First-principles data

1. orthorhombic Zn4MgS4Se(100) surface (Imm2), film 3.9 angstroms in thickness: HSEsol electron affinity 3.0 eV
2. rhombohedral AuSr2N(11-20) surface (R3m), film 7.6 angstroms in thickness: HSE electron affinity 1.7 eV
3. monoclinic SnSi6C(010) surface (Cm), film 5.5 angstroms in thickness: rev-vdW-DF2 electron affinity 4.9 eV
4. CsLiCd3O4 (Cm), (010) surface, 7.5 Å film: PBEsol+D3(BJ) electron affinity 3.5 eV
5. trigonal RhPCl2 (P3m1), 2D form, 3-layer: vdW-DF2 (remark: doubtful) electron affinity 7.3 eV
6. Mg2SSe (Pmmn), (100) surface, 9.4 Å film: LDA electron affinity 4.3 eV
7. orthorhombic Al3Ga2PAs4(010) surface (Imm2), film 8.0 angstroms in thickness: LDA electron affinity 4.2 eV
8. orthorhombic ZnSr2PAs(110) surface (Cmc2_1), film 16.3 angstroms in thickness: r2SCAN+D3(BJ)-ATM electron affinity 1.7 eV
9. ZnIn4P4S (R3m), (11-20) surface, 4.1 Å film: GGA-PBEsol electron affinity 3.7 eV
10. orthorhombic CsHO(100) surface (Pnma), film 6.6 angstroms in thickness: LDA electron affinity 1.2 eV
11. orthorhombic Na2CsF3(010) surface (Immm), film 6.9 angstroms in thickness: HSE electron affinity 0.8 eV
12. monoclinic Al2MgBa2As4(010) surface (C2/m), film 8.1 angstroms in thickness: GGA-PBEsol electron affinity 3.2 eV
13. tetragonal CaSiN2(110) surface (I-42d), film 5.5 angstroms in thickness: r2SCAN+D3(BJ)-ATM electron affinity 1.6 eV
14. ZrS2Br2, Cl substituting for Br in a sheet, 6.25% Cl: r²SCAN (remark: doubtful: the result may have an error that comes from the set-up or the analysis) electron affinity 4.6 eV
15. orthorhombic ZnCu2GeS2Se2(110) surface (Pmn2_1), film 10.0 angstroms in thickness: vdW-DF3-opt1 electron affinity 4.2 eV
16. monoclinic La2NSeF(110) surface (C2/m), film 11.4 angstroms in thickness: HSE electron affinity 2.1 eV